Simulation summary

Q: What does LAK on r2SCAN geometries give for a Zn atom (bonded to 4 O at 1.95 to 2.00 Å) in amorphous InGaZnO4 of low density (4.75 g/cm³) (defect-free, quenched sample 5) (remark: such values missed their lab check; a learned potential made the glass)?
A: The quadrupole coupling C_Q of ⁶⁷Zn is 19.2 MHz.

Q: What does r2SCAN meta-GGA give for interstitial H in a non-crystalline In-Ga-Zn mixed oxide (In:Ga:Zn = 5:1:3 by moles of metal) (number of atoms: 168, sample index: 3, Fermi level: CBM, reference: ½H2) (remark: a learned potential made the glass; the activation energy is too high, to judge by measurements)?
A: The lowest formation energy plus long-range migration barrier (charge +1) is -0.19 eV.

Task: estimate the r2SCAN meta-GGA result for Lu-doped wurtzite AlN with Lu on 8.33% of cation sites ((0001)-oriented film at +3% biaxial strain, single Al44Lu4N48 special quasirandom structure) (remark: not checked against measurements).
Answer: longitudinal sound speed along c at open circuit 8.91 km/s

Q: What does unimolecular rate theory on ωB97M-V//PBE0-D3(BJ) give for gaseous SiCl2(CH3)2 (10 Pa mixed with 100 Pa of N2) (remark: this method missed its lab check on main-group rates; faster routes may be missing)?
A: The log10 of the total one-step unimolecular decomposition rate in s⁻¹ (100 °C) is -31.8, the log10 of the total one-step unimolecular decomposition rate in s⁻¹ (200 °C) is -22.1, the log10 of the total one-step unimolecular decomposition rate in s⁻¹ (300 °C) is -15.8, the log10 of the total one-step unimolecular decomposition rate in s⁻¹ (400 °C) is -11.3 and the temperature at which the total one-step unimolecular decomposition rate reaches 0.01 s⁻¹ is 730 °C.

Q: What does HSE06 hybrid DFT give for the complex formed by substitutional Zn and substitutional Zn in silicon (charge -1, spin 1/2, about C2h symmetry, nucleus: Si with 3 Si at 2.33 to 2.36 Å and 1 Zn at 2.38 Å, with the most spin, mean of 4 alike) (remark: probably depends on the cell's size)?
A: The net spin on the atom (in its Voronoi cell) is 0.094 electrons, the net s spin on the atom (in its PAW sphere) is 0.005 electrons, the net p spin on the atom (in its PAW sphere) is 0.041 electrons and the net d spin on the atom (in its PAW sphere) is 0.001 electrons.

Q: What does DFT (PBEsol) give for the polar Pca2₁ phase of Hf0.5Zr0.5O2 with 6.25 cat.% Te (stress-free, one Hf15Zr15Te2O64 SQS, most favourable unconstrained ferroelectric reversal path identified in a cell of 32 f.u.) (remark: not checked against measurements)?
A: The switching barrier is 50.8 meV per formula unit.

Task: estimate the transition-state theory on rev-vdW-DF2//r2SCAN+rVV10 result for tetrakis(dimethylamido)molybdenum adsorbed on a full inhibitor layer of aniline (bound by aniline → C6H6N* + ½ H2; 2.0 per nm²) on bare W(110) (1.48 nm² cell) (remark: not checked against measurements; with estimated vibrations).
Answer: Arrhenius activation energy of molecular desorption (250 °C) 0.71 eV, log10 of the rate constant of molecular desorption in s⁻¹ (150 °C) 10.1, log10 of the rate constant of molecular desorption in s⁻¹ (250 °C) 11.8 and log10 of the rate constant of molecular desorption in s⁻¹ (350 °C) 12.9

Q: What does transition-state theory on optB88-vdW//r2SCAN+rVV10 (no better than guessing on published processes) give for the initial uptake of dicarbonyl(methylcyclopentadienyl)(nitrosyl)molybdenum after the inhibitor (dimethylamino)trimethylsilane (100 Pa; a full layer wherever it stays) on bare TiN(100) versus amorphous Al2O3 with 7.2 OH per nm² (precursor at 10 Pa) (remark: r2SCAN+rVV10 missed its lab check on sticking probabilities; first steps on ideal surfaces, not a film's selectivity; one patch of a glass that a learned potential made; the slab has a lower form; this approach missed its lab check on selectivity)?
A: The log10 of the uptake rate on TiN(100) over that on Al2O3 (150 °C) is 24.1.